Task: estimate the r2SCAN+rVV10 result for orthorhombic Cl3 Cs1 Li2 (space group #60).
Answer: magnetic moment 0.0 μB/atom

Q: What does r2SCAN give for monoclinic Li3 O4 Pa1 (space group #13)?
A: The calculated minimum direct band gap is 3.67 eV.

Task: estimate the r2SCAN+U result for rhombohedral Hg1 O3 V1 (space group #148).
Answer: heat of formation -1.7 eV per atom

Q: What does HSE06 give for ilmenite-type ZnTiO$_{3}$ (space group #148)?
A: The calculated minimum direct band gap is 4.79 eV.
Experimentally, it has a band gap of 3.1 eV.